First-principles data

Crystal & Space group & Theory & Result \\
\hline
Ti$_4$TaIn & C2/m, #12 & r2SCAN & Bader partial charge averaged over Ti sites 0.62 e; Bader partial charge averaged over Ta sites -1.23 e; Bader partial charge averaged over In sites -1.24 e \\
Ca$_2$Pt$_3$Ga$_5$ & Ibam, #72 & r2SCAN & perceptual lightness L* 77; CIELAB a* 2; yellowness (b*) 8; chroma in the CIE L*a*b* colour space 8 \\
TiWP$_2$ & Imm2, #44 & r2SCAN & closest W–P contact distance 2.44 Å; closest Ti–P contact distance 2.47 Å \\
Na$_2$SrPuS$_4$ & P2/m, #10 & HSE06 & computed band gap E$_g$ 1.55 eV \\